DFT results

## K6O [I4/mmm]
r2SCAN meta-GGA results
second-highest principal plasma energy divided by the highest: 1
α_sol (flat surface): 28 %
light transmittance τ_v of a layer of thickness 10 nm under daylight illumination: 92 %
localized surface plasmon resonance quality factor −ε_1/ε_2 at 633 nm: 2.88
optical reflectance for 633 nm light: 73 %
difference in reflectivity between polarization directions at a wavelength of 633 nm: 8 points

## Al8Si [I4/mmm]
r2SCAN meta-GGA results
second-highest principal plasma energy divided by the highest: 1
α_sol (flat surface): 10 %
light transmittance τ_v of a layer of thickness 200 nm under daylight illumination: 0.00 %
localized surface plasmon resonance quality factor −ε_1/ε_2 at 555 nm: 1.86
optical reflectance for 555 nm light: 88 %
difference in reflectivity between polarization directions at a wavelength of 555 nm: 2 points

## PtTe2 [R-3m]
r2SCAN meta-GGA results
second-highest principal plasma energy divided by the highest: 1
α_sol (flat surface): 52 %
light transmittance τ_v of a layer of thickness 10 nm under daylight illumination: 21 %
localized surface plasmon resonance quality factor −ε_1/ε_2 at 633 nm: 0.00
optical reflectance for 633 nm light: 48 %
difference in reflectivity between polarization directions at a wavelength of 633 nm: 13 points

## AlSiZr2 [Amm2]
r²SCAN+rVV10 results
second-highest principal plasma energy divided by the highest: 0.72
α_sol (flat surface): 50 %
light transmittance τ_v of a layer of thickness 10 nm under daylight illumination: 26 %
localized surface plasmon resonance quality factor −ε_1/ε_2 at 633 nm: 0.00
optical reflectance for 633 nm light: 46 %
difference in reflectivity between polarization directions at a wavelength of 633 nm: 8 points